Computed values

AlF3/α-AlF3(01-12) with one AlF3 unit added, ligand transfer F* + SiCl3(CH3) → Cl* + SiFCl2(CH3), which hands Cl to the added Al atom (originally bonded to 5 F), 1.92 nm² cell | transition-state theory on RPBE//r2SCAN+rVV10 (remark: r2SCAN+rVV10 missed its lab check on barriers; a lower path may exist; the barrier may be largely the molecule's release from another site) | log10 of the rate of crossing the barrier in s⁻¹ (from the gas at 1 Torr, per free site, 150 °C) -17.3 | log10 of the rate of crossing the barrier in s⁻¹ (from the gas at 1 Torr, per free site, 250 °C) -13.9 | log10 of the rate of crossing the barrier in s⁻¹ (from the gas at 1 Torr, per free site, 350 °C) -11.6
polar orthorhombic (Pca21) ZrO2 with Si on 6.25% of the cation sites, clamped to the polar phase's (001) plane at 0% biaxial strain, in its own lowest orientation, one quasi-random Zr30Si2O64 cell | r2SCAN (remark: not checked against measurements) | energy relative to the monoclinic film 23.3 meV per formula unit
the reaction CHCCHCO* → CCCHCO* + H* on Si-terminated CoSi2(111) | rev-vdW-DF2 (remark: not checked against measurements) | reaction energy (each species adsorbed separately) 0.78 eV
β-silicon carbide, Cu substituting for Si, neutral, 3 unpaired electrons | HSE06 (partly with r2SCAN force constants) + T-matrix (remark: not checked against measurements; leaves out scattering by the defect's spin or reorientation; from a small supercell, whose images affect the defect strongly) | resonant phonon-scattering frequency 5.1 THz
the reaction AlF2* → AlF* + F* on Mo(111) | r2SCAN+rVV10//rev-vdW-DF2 (remark: the same calculation in rev-vdW-DF2 missed its lab check) | activation barrier from the adsorbed reactant 0.84 eV
perovskite-phase SrSnO3, (001) film at -1% biaxial strain, space group P21/m, pseudocubic axes a ≤ b | LDA (remark: the same calculation in r2SCAN+rVV10 missed its lab check; r2SCAN+rVV10 missed a lab check of how strain shifts anatase's soft mode) | soft-mode frequency along a 160 cm-1 | soft-mode frequency along b 151 cm-1 | soft-mode frequency along c 165 cm-1 | soft-mode share of the ionic permittivity along a 0.17 | soft-mode share of the ionic permittivity along b 0.29 | soft-mode share of the ionic permittivity along c 0.11
rutile TiO2 with 4 Mg for Ti and 8 Ta for Ti in 12 formula units, lowest arrangement found, stress-free, space group P42/mnm, the ideal rutile cell's axes a ≤ b | PBEsol (remark: the same calculation in r2SCAN+rVV10 missed its lab check; undoped rutile TiO2 comes out much too soft) | soft-mode frequency along a 213 cm-1 | soft-mode frequency along b 213 cm-1 | soft-mode frequency along c 284 cm-1 | soft-mode share of the ionic permittivity along a 0.74 | soft-mode share of the ionic permittivity along b 0.74 | soft-mode share of the ionic permittivity along c 0.93
the reaction CH2C(C)CH2* → CH2C(C)CH* + H* on Ru(10-11) | optB88-vdW//rev-vdW-DF2 (remark: not checked against measurements) | reaction energy (each species adsorbed separately) -0.02 eV
yttrium hexaboride (YB6) in Pm-3m, r2SCAN structure | LAK | product ρλ of resistivity and mean free path (constant mean free path) 15.6 ×10⁻¹⁶ Ω m²
the second transition state in the aqueous cleavage of the B-O bond of B(OH)2-OSi(OH)3 (a cluster model of borosilicate glass) by HF with acetic acid, 3 further explicit waters, etchant at 1 mol/L, its parts already together, associative path; at this point: H transfer | ωB97M-V/SMD//B3LYP-D4 | B-O Wiberg bond order (bond to the leaving group) 0.81 | intrinsic atomic orbital charge on the central B 0.93 e | intrinsic atomic orbital charge on the leaving O -0.90 e
extra Mo atom in porous OSG (SiCOH) with CH3:Si = 2:3, charge 0, mean over cells | r2SCAN (remark: the glass is a bond-switching model) | Bader charge of Mo (at the start of migration) 1.00 e | net spin moment (at the start of migration) 4 μB | distance from Mo to its nearest atom (at the start of migration) 1.72 Å | strain energy of the glass (at the start of migration) 5.08 eV
monoclinic HfO2, space group P21/c, doped with yttrium (18.8% of cation sites) and containing 4.69% compensating oxygen vacancies, stress-free, one quasi-random Hf26Y6O61 cell | LDA (remark: not checked against measurements) | mean optical permittivity 4.76
TiSi in Pnma, 0.2 at.% excess Si | r2SCAN + dilute-defect thermodynamics (remark: this method missed its lab check on diffusion in compounds) | effective activation energy at 300 °C of diffusion by the Si vacancy, formation plus migration (along a) 7.08 eV | effective activation energy at 300 °C of diffusion by the Ti vacancy, formation plus migration (along a) 3.99 eV | effective activation energy at 300 °C of diffusion by the divacancy, formation plus migration (along a) 5.80 eV | effective activation energy at 300 °C of diffusion by the Si interstitial, formation plus migration (along a) 3.26 eV
InGaZnO4 (amorphous, low density, 4.75 g/cm³), nearest metal to an H on metal at an O vacancy holding two H (charge 0) | LAK ΔSCF on r2SCAN geometries (remark: not checked against measurements; a learned potential made the glass) | core-level In 3d binding-energy shift (relative to its element's mean in the defect-free film, highest of 5 sites where that is In) 0.29 eV | scatter (1σ) of the core-level In 3d binding-energy shift (over 5 sites where that is In) 0.17 eV | core-level Zn 2p binding-energy shift (relative to its element's mean in the defect-free film, mean over 5 sites where that is Zn) 0.08 eV | core-level Zn 2p binding-energy shift (relative to its element's mean in the defect-free film, lowest of 5 sites where that is Zn) -0.54 eV | core-level Zn 2p binding-energy shift (relative to its element's mean in the defect-free film, highest of 5 sites where that is Zn) 0.46 eV | scatter (1σ) of the core-level Zn 2p binding-energy shift (over 5 sites where that is Zn) 0.42 eV
a free-standing (110) film of 8 cation layers cut from polar orthorhombic (Pca21) ZrO2, polar axis c, with 2 H2O taken up on each face per 37 Å² cell | one-shot HSE06 on r2SCAN+rVV10 orbitals and geometries (remark: this method missed its lab check; sensitive to the arrangement of H; the k-mesh can miss a band edge) | ionisation energy (from the bulk band edge, mean of both faces) 7.42 eV
w-Al0.75Sc0.25N:Y with Y at 8.33% of cation sites, (0001) film at +1% biaxial strain, one quasi-random Al32Sc12Y4N48 cell, uniform polarization reversal through the layered hexagonal structure | HSE06 on r2SCAN+rVV10 geometries | computed band gap (at the transition state) 2.6 eV
titanium disilicide (TiSi2) in Cmcm, 0.2 at.% excess Si | RPBE + transition-state theory with r2SCAN vibrations (remark: the same calculation in r2SCAN missed its lab check on diffusion in compounds; leaves out a mechanism that could be faster; a lower path may exist) | Arrhenius activation energy at 300 °C of the net-transport (not tracer) diffusivity of whole formula units (along a) 3.39 eV | log10 of the net-transport (not tracer) diffusivity of whole formula units in cm²/s at 100 °C (along a) -45.8 | log10 of the net-transport (not tracer) diffusivity of whole formula units in cm²/s at 300 °C (along a) -29.9 | log10 of the net-transport (not tracer) diffusivity of whole formula units in cm²/s at 400 °C (along a) -25.4
clean (110) facet of W, reaction Mo(NtBu)2(NMe2)2 → C12H29MoN4* + H* (by C-H scission; Mo(NtBu)2(NMe2)2 = bis(tert-butylimido)bis(dimethylamido)molybdenum), 1.48 nm² cell | r2SCAN+rVV10 (remark: this method missed its lab check on barriers) | activation barrier (from the adsorbed state) 0.40 eV | transition-state energy (relative to the separated reactants) -5.17 eV
isolated slab with 8 metal-atom layers built from bulk ferroelectric Pca21 HfO2 in the (001) orientation, polar axis c, with 2 H2O taken up on each face per 26 Å² cell, faces named by its polarization as cut | r2SCAN+rVV10 (remark: not checked against measurements; the film left that phase as it relaxed, and what it became depends on the search) | mean bond length in cation layer 7 (counted from the polarization's positive face) 2.110 Å | mean bond length in cation layer 8 (counted from the polarization's positive face) 2.117 Å
the gas-phase reaction BMe2Br → BMeBr + Me | a collision-limit estimate on CCSD(T)//PBE0-D3(BJ) (remark: not checked against measurements) | log10 of an upper bound on the high-pressure rate constant in s⁻¹ (200 °C) -29.1 | log10 of an upper bound on the high-pressure rate constant in s⁻¹ (300 °C) -20.8 | log10 of an upper bound on the high-pressure rate constant in s⁻¹ (400 °C) -14.9
bare Si0.5Ge0.5(100), with buckled dimers (p(2×2)), removal of one surface atom as Si(g), 1.23 nm² cell | RPBE//r2SCAN+rVV10 (remark: not checked against measurements; an upper bound; one random arrangement of the alloy) | removal energy (at the easiest site found, with any ligands taken from the surface) 4.77 eV
Hf(NH)I2* dissociation into HfI2* and NH* on the Hf/N-terminated HfN(100) surface | RPBE//rev-vdW-DF2 (remark: this method puts whole depositions too far uphill; the program warned about an electronic state) | reaction energy (each species adsorbed separately) 1.41 eV
Zn(C2H5)(acac) adsorbed on Ir(111), acac: acetylacetonate | rev-vdW-DF2 (remark: this method missed its lab check on binding energies) | harmonic free energy of adsorption at 10 Pa (200 °C) -0.96 eV | harmonic free energy of adsorption at 10 Pa (300 °C) -0.62 eV | harmonic free energy of adsorption at 10 Pa (400 °C) -0.28 eV
SrF2 (111) surface, reaction Sr* + 2 F* + H2(g) → Sr vacancy + SrHF(g) + HF(g) at a top Sr atom (originally bonded to 7 F), 1.29 nm² cell | ωB97M-V//r2SCAN+rVV10 (remark: r2SCAN+rVV10 missed its lab check on which materials etch) | overall reaction energy per atom removed 9.00 eV